Calculated properties

With a collision-limit estimate on CCSD(T)//PBE0-D3(BJ), we obtain for the gas-phase reaction Sb(OH) → Sb + OH (remark: not checked against measurements) a log10 of an upper bound on the high-pressure rate constant in s⁻¹ (200 °C) of -16.5, a log10 of an upper bound on the high-pressure rate constant in s⁻¹ (300 °C) of -11.0 and a log10 of an upper bound on the high-pressure rate constant in s⁻¹ (400 °C) of -7.1.